When Co4Fe7Mn3 (P4/mmm) is calculated with PBE, the calculated density is 8.226 g/cm3, the mean nearest-neighbour (NN) spacing is 2.446 Å, the unit-cell edge length a is 2.833 Å, the lattice parameter c is 19.91 Å and the average distance from the Mn site to its 12 nearest neighbors is 2.573 Å.
When Re2S3Te (P3m1) is calculated with PBE+D3(BJ), the calculated density is 8.855 g/cm3, the mean nearest-neighbour (NN) spacing is 2.445 Å, the unit-cell edge length a is 3.227 Å, the lattice parameter c is 12.40 Å and the average distance from the Re site to its 6 nearest neighbors is 2.483 Å.
When body-centered cubic ruthenium is calculated with PBEsol, the calculated density is 12.21 g/cm3, the mean nearest-neighbour (NN) spacing is 2.613 Å, the unit-cell edge length a is 3.018 Å and the shortest Ru–X distance (X any atom) is 2.613 Å. In the lab, Ru (hexagonal, P63/mmc) shows a density of 12.3 g/cm³ (298 K).
We ran PBEsol on HfO8SiZr2 (C222) and found that its calculated density is 5.685 g/cm3, its mean nearest-neighbour (NN) spacing is 1.913 Å, its unit-cell edge length a is 5.443 Å, its b-axis length is 10.15 Å, its lattice parameter c is 5.469 Å and its average distance from the Si site to its 6 nearest neighbors is 1.832 Å.